1. rhombohedral As2Ga3InN2 (space group R3m), (11-20) facet, 7.2 Å film: LDA (remark: doubtful: it includes the strain energy of another functional's geometry) specific surface energy 0.20 J m⁻²
2. tetragonal Al4Au3SbSr2 (space group P-4m2): LDA electronic density of states near the Fermi level (within about 0.4 eV) 0.426 states/eV per atom
3. tetragonal CsLi2RbSe2 (space group P4mm), neutral Cs vacancy, 48-atom cell, from the pure elements: r2SCAN ΔEf 2.88 eV
4. tetragonal Se4SiY5 (space group I4/m), (100) facet, 4.5 Å film: LDA E_vac − EF 2.82 eV
5. Sc3IrO7 (space group C2221): TASK (remark: not the ground state) electronic density of states near the Fermi level (within about 0.4 eV) 0.157 states/eV per atom, spin polarisation in the vicinity of the Fermi level -66.32 %, largest local magnetic moment (spin contribution) 1.261 μB
6. monoclinic aluminium niobate (space group P2/c), (001) facet, 4.9 Å film: LDA (remark: doubtful: it includes the strain energy of another functional's geometry) specific surface energy 1.54 J m⁻²
7. tetragonal CSc5Se4 (space group I4/m), neutral Sc vacancy (6-fold site), 30-atom cell, from the pure elements: HSE06 (remark: doubtful: it includes the strain energy of another functional's geometry) ΔEf 1.67 eV
8. ReCl3 (space group R-3m), S substituting for Cl (site 3 of 3), 1 in 18: HSE06 net magnetic moment of the simulation cell (spin only) 1 μB